Simulation summary

According to r²SCAN+D4, ScSeBr (Pmmn) has an ε$_s$ of 13.4.
At the r²SCAN+rVV10 level, the sodium lithium telluride NaLiTe$_2$ (Pmma, no. 51) shows a free-carrier plasma frequency along the direction where it is highest of 9.06 eV and a largest minus smallest principal plasma frequency of 7.60 eV.